Compound  Space group  Functional  Result
V3O4F2  P-1  DFT-HSE06  maximum magnitude of the atomic-sphere moment μ(V) 1.55 Bohr magnetons
Na3Ag2SbO6  C2/m  DFT-HSE06  maximum magnitude of the atomic-sphere moment μ(Ag) 0.46 Bohr magnetons; maximum magnitude of the atomic-sphere moment μ(O) 0.23 Bohr magnetons
CaCr2O6  C2/m  DFT-HSE06  maximum magnitude of the atomic-sphere moment μ(Cr) 0.82 Bohr magnetons; maximum magnitude of the atomic-sphere moment μ(O) 0.12 Bohr magnetons
chromium titanium niobium oxide (CrTiNbO6)  P42nm  DFT-HSE06  maximum magnitude of the atomic-sphere moment μ(Cr) 2.45 Bohr magnetons
ZnMoF6  C2/m  DFT-HSE06  maximum magnitude of the atomic-sphere moment μ(Mo) 1.09 Bohr magnetons
cerium yttrium aluminum oxide (CeYAl2O6)  Imm2  DFT-HSE06  maximum magnitude of the atomic-sphere moment μ(Ce) 0.94 Bohr magnetons
Ca2YbReO6  P21/c  DFT-HSE06  maximum magnitude of the atomic-sphere moment μ(Yb) 0.96 Bohr magnetons; maximum magnitude of the atomic-sphere moment μ(Re) 0.93 Bohr magnetons
Sc3TiO6  P-1  DFT-HSE06  maximum magnitude of the atomic-sphere moment μ(Ti) 0.70 Bohr magnetons
copper iridium tantalum oxide (CuIrTaO6)  P42nm  DFT-HSE06  maximum magnitude of the atomic-sphere moment μ(Ir) 0.81 Bohr magnetons; maximum magnitude of the atomic-sphere moment μ(Cu) 0.79 Bohr magnetons; maximum magnitude of the atomic-sphere moment μ(O) 0.22 Bohr magnetons
CaMnO(AsO4)  P212121  DFT-HSE06  maximum magnitude of the atomic-sphere moment μ(Mn) 3.28 Bohr magnetons
Ba2CoRuO6  I4/mmm  DFT-HSE06  maximum magnitude of the atomic-sphere moment μ(Co) 3.06 Bohr magnetons; maximum magnitude of the atomic-sphere moment μ(Ru) 1.55 Bohr magnetons; maximum magnitude of the atomic-sphere moment μ(O) 0.22 Bohr magnetons
KMnBr2Cl  P4/mmm  DFT-HSE06  maximum magnitude of the atomic-sphere moment μ(Mn) 4.42 Bohr magnetons
Ta2VO6  P42/mnm  DFT-HSE06  maximum magnitude of the atomic-sphere moment μ(V) 2.17 Bohr magnetons
AgNiRuF6  P-31c  DFT-HSE06  maximum magnitude of the atomic-sphere moment μ(Ni) 1.76 Bohr magnetons; maximum magnitude of the atomic-sphere moment μ(Ru) 0.67 Bohr magnetons
SrGeOsO6  C2  DFT-HSE06  maximum magnitude of the atomic-sphere moment μ(Os) 0.85 Bohr magnetons; maximum magnitude of the atomic-sphere moment μ(O) 0.11 Bohr magnetons
manganese scandium fluoride (MnScF5)  C2/c  DFT-HSE06  maximum magnitude of the atomic-sphere moment μ(Mn) 4.18 Bohr magnetons
Rb5As2Br2  Cmce  DFT-HSE06  maximum magnitude of the atomic-sphere moment μ(As) 0.15 Bohr magnetons
tin vanadium bromide (Sn3VBr8)  R-3m  DFT-HSE06  maximum magnitude of the atomic-sphere moment μ(V) 2.62 Bohr magnetons
Mn2Cr(PO4)3  C2/c  DFT-HSE06  maximum magnitude of the atomic-sphere moment μ(Mn) 3.26 Bohr magnetons; maximum magnitude of the atomic-sphere moment μ(Cr) 2.51 Bohr magnetons
cesium potassium manganese bromide (Cs3KMn2Br9)  P-3m1  DFT-HSE06  maximum magnitude of the atomic-sphere moment μ(Mn) 4.31 Bohr magnetons
barium iridium trioxide  Cmcm  DFT-HSE06  maximum magnitude of the atomic-sphere moment μ(Ir) 0.47 Bohr magnetons; maximum magnitude of the atomic-sphere moment μ(O) 0.19 Bohr magnetons
CrNbI6  Cm  DFT-HSE06  maximum magnitude of the atomic-sphere moment μ(Cr) 3.24 Bohr magnetons; maximum magnitude of the atomic-sphere moment μ(Nb) 1.26 Bohr magnetons
cesium niobium bromide (Cs3NbBr7)  Cm  DFT-HSE06  maximum magnitude of the atomic-sphere moment μ(Nb) 0.70 Bohr magnetons
calcium molybdenum nitride (Ca3MoN3)  Cmcm  DFT-HSE06  maximum magnitude of the atomic-sphere moment μ(Mo) 0.33 Bohr magnetons
CuBrCl4  C2/c  DFT-HSE06  maximum magnitude of the atomic-sphere moment μ(Cu) 0.82 Bohr magnetons; maximum magnitude of the atomic-sphere moment μ(Cl) 0.29 Bohr magnetons
Ra2Rh3O8  P-1  DFT-HSE06  maximum magnitude of the atomic-sphere moment μ(Rh) 0.51 Bohr magnetons; maximum magnitude of the atomic-sphere moment μ(O) 0.16 Bohr magnetons
Ca2CoZrO6  P21/c  DFT-HSE06  maximum magnitude of the atomic-sphere moment μ(Co) 1.00 Bohr magnetons
Mn3SBr7  P3  DFT-HSE06  maximum magnitude of the atomic-sphere moment μ(Mn) 3.98 Bohr magnetons; maximum magnitude of the atomic-sphere moment μ(S) 0.41 Bohr magnetons
mercury tungsten chloride (HgWCl4)  P-1  DFT-HSE06  maximum magnitude of the atomic-sphere moment μ(W) 1.78 Bohr magnetons
Sc2Br3Cl  C2/m  DFT-HSE06  maximum magnitude of the atomic-sphere moment μ(Sc) 0.55 Bohr magnetons
scandium vanadium oxide (ScVO3)  R-3  DFT-HSE06  maximum magnitude of the atomic-sphere moment μ(V) 1.56 Bohr magnetons
strontium gallium molybdenum oxide (SrGaMoO5)  C2/c  DFT-HSE06  maximum magnitude of the atomic-sphere moment μ(Mo) 0.54 Bohr magnetons